DFT results

compound & symmetry & system & method & remark & surface formation energy [J m-2] & observed \\
\hline
FeB-type HfSi & #62 & (100) surface, 10.3 Å slab & r2SCAN meta-GGA & doubtful: it includes the strain energy of another functional's geometry & 2.58 & - \\
CrFe$_{2}$ intermetallic & #164 & (10-10) surface, 6.9 Å slab & PET-OMat-S (machine-learned potential) & - & 2.88 & - \\
Co2GeSi & P21 & (001) surface, 17.8 Å film & GGA-PBEsol & doubtful: it includes the strain energy of another functional's geometry & 2.20 & - \\
Al & Fm-3m & (110) surface, 8.5 Å film & r2SCAN meta-GGA & doubtful: it includes the strain energy of another functional's geometry & 1.14 & Al (Fm-3m): mean surface energy 0.98 J/m² \\
Li$_{2}$Zn intermetallic & #160 & (11-20) surface, 8.5 Å slab & PET-OMat-S (machine-learned potential) & - & 0.44 & - \\
tin sulfide SnS & #62 & (010) surface, 8.0 Å slab & DFT-LDA & doubtful: it includes the strain energy of another functional's geometry & 0.52 & - \\
zinc-blende BP & - & (110) surface, 9.6 Å slab & GGA-PBEsol & - & 2.20 & - \\
tantalum niobium carbide TaNb$_{2}$C$_{3}$ & #71 & (001) surface, 14.3 Å slab & GGA-PBE & - & 3.00 & - \\
Cs2SnI6 & Fm-3m & (111) surface, 13.3 Å film & PBE+D3 & doubtful: it includes the strain energy of another functional's geometry & 0.17 & - \\
3C-AlN & - & (110) surface, 9.3 Å slab & GGA-PBEsol & - & 2.43 & - \\
Na4SnS4 & P-421c & (001) surface, 14.0 Å film & SevenNet-l3i5+D3(BJ) (machine-learned potential) & - & 0.53 & - \\
reidite (ZrSiO$_{4}$) & #88 & (001) surface, 7.8 Å slab & MACE-MPA-0+D3(BJ) (machine-learned potential) & - & 1.20 & - \\
InAl2GaAs3Sb & Cm & (010) surface, 8.3 Å film & GGA-PBEsol & - & 0.63 & - \\
chalcopyrite CuGaSe$_{2}$ & - & (110) surface, 4.0 Å slab & GGA-PBE & - & 0.26 & - \\
wurtzite ZnO & P63mc & (10-10) surface, 5.6 Å film & MACE-MPA-0+D3(BJ) (machine-learned potential) & - & 1.12 & - \\
gadolinium ruthenium palladium silicide GdRuPdSi$_{2}$ & #119 & (100) surface, 8.2 Å slab & r2SCAN meta-GGA & doubtful: it includes the strain energy of another functional's geometry & 1.93 & - \\
RuIn3 & P42/mnm & (001) surface, 3.6 Å film & GGA-PBEsol & - & 1.39 & - \\
double perovskite Cs$_{2}$AgInF$_{6}$ & - & (110) surface, 9.6 Å slab & PBE+D3 & doubtful: it includes the strain energy of another functional's geometry & 0.51 & - \\
hcp Hf & P63/mmc & (0001) surface, 22.7 Å film & GGA-PBE & - & 1.72 & - \\
NiAs-type SnCu & P63/mmc & (10-10) surface, 10.6 Å film & DFT-LDA & - & 1.06 & - \\
B1 SrO & - & (110) surface, 5.4 Å slab & DFT-LDA & - & 1.56 & - \\
double perovskite Ba$_{2}$YNbO$_{6}$ & - & (110) surface, 12.0 Å slab & LAK & doubtful: it includes the strain energy of another functional's geometry & 1.44 & - \\
AgCu$_{2}$AuSn$_{2}$ intermetallic & #107 & (100) surface, 6.2 Å slab & PET-OMAD-S (machine-learned potential) & - & 0.92 & - \\
cobalt nickel silicide CoNi$_{2}$Si$_{6}$ & #71 & (001) surface, 17.0 Å slab & RPBE & doubtful: it includes the strain energy of another functional's geometry & 1.13 & - \\
GaScN2 & R3m & (11-20) surface, 5.0 Å film & GGA-PBEsol & - & 1.60 & - \\
β-cristobalite SiO$_{2}$ & #122 & (110) surface, 5.3 Å slab & rigid-ion Morse (force field) & doubtful & 2.00 & SiO2 (amorphous): mean surface energy 0.27 J/m² (surface enthalpy) \\
scandium aluminum nitride ScAlN$_{2}$ & #141 & (001) surface, 8.4 Å slab & PET-MAD-S 1.6 (machine-learned potential) & - & 1.70 & - \\
orthorhombic PtGe & - & (001) surface, 9.1 Å slab & GGA-PBEsol & - & 1.37 & - \\
LuGa3 & Pm-3m & (111) surface, 9.6 Å film & r2SCAN meta-GGA & - & 1.02 & - \\
lutetium scandium nickel antimonide LuScNi$_{2}$Sb$_{2}$ & #160 & (11-20) surface, 8.6 Å slab & SevenNet-l3i5+D3(BJ) (machine-learned potential) & - & 1.63 & - \\
Sc4AlN5 & C2/m & (100) surface, 13.5 Å film & r2SCAN meta-GGA & - & 3.73 & - \\
TiPdSi2 & Pmn21 & (010) surface, 5.7 Å film & GGA-PBEsol & - & 1.03 & - \\